Computed values

β-O₈Pb₃V₂
functional: r²SCAN
energy above the convex hull: 0.0 meV atom⁻¹
cohesive energy of the solid: 5.19 eV atom⁻¹
volumetric mass density: 7.01 g/cc
ΔH_f (incl. SOC): -1.998 eV atom⁻¹
measured: formation enthalpy -2374 kJ/mol (298 K)

CuF₁₂Pt₂ (P-1, #2)
functional: r²SCAN+U+rVV10
resistivity–mean free path product along the worst axis: 128 ×10⁻¹⁶ Ω m²
current spin polarization: -100 %